RhPd6Pt2 intermetallic (Immm, #71); HSE; formation energy: 0.02 eV/atom
YZn2Ga2 intermetallic (P4/nmm, #129); r²SCAN; formation energy: -0.51 eV/atom
gold gallium telluride AuGaTe2 (I-42d, #122); SCAN (remark: doubtful: it includes the strain energy of another functional's geometry); formation energy: -0.27 eV/atom
La2InGe2 (P4/mbm); GGA-PBEsol; formation energy: -0.80 eV/atom
TaMo3S4Se4 (Pm, #6); r2SCAN+SOC (remark: doubtful: it includes the strain energy of another functional's geometry); formation energy: -0.91 eV/atom
potassium sodium phosphide KNa2P (Fm-3m, #225); HSE; formation energy: -0.31 eV/atom
Cs2Sn2Bi2I3Br9 (P1, #1); GGA-PBEsol; formation energy: -1.10 eV/atom
zirconium titanium nitride Zr2Ti2N3 (C2/m, #12); HSE (remark: doubtful: it includes the strain energy of another functional's geometry); formation energy: -1.70 eV/atom
LaSc5Rh4 intermetallic (P4/mmm, #123); rMS-RPBEl (remark: doubtful: it includes the strain energy of another functional's geometry); formation energy: -0.78 eV/atom
niobium boride NbB3 (C2/c, #15); MACE-MPA-0 (machine-learned potential); formation energy: -0.52 eV/atom
magnesium cobalt rhodium silicide Mg4Co3RhSi2 (Amm2, #38); r²SCAN; formation energy: -0.25 eV/atom
CaLaZnIn intermetallic (F-43m, #216); GGA-PBEsol; formation energy: -0.40 eV/atom